DFT results

B1 F3 (space group P-1)
functional: HSE06+D3
computed least direct gap: 10.69 eV
density: 1.90 g/cm³
energy above competing phases: -1084 meV/atom
measured: B1 F3 (phase not stated): density = 1.87 g/cm³ (143 K, solid, relative density)